Calculated properties

| crystal | space group | method | bulk modulus [GPa] |
|---|---|---|---|
| Ti2Nb2SiC3 | P6_3/mmc | r²SCAN | 239 |
| Y3AsO6 | R-3 | r²SCAN | 147 |
| Sc2NbB6 | P6/mmm | r²SCAN | 231 |
| Ge2MoO6 | C2/c | r²SCAN+U | 81 |
| SmSb3Se6 | P2_1/m | r²SCAN+rVV10 | 32 |
| CoAl2O4 spinel | - | r²SCAN | 212 |
| Li3PdAu4 | P4/mmm | r²SCAN | 81 |
| Ti3O5 | C2/m | r²SCAN | 181 |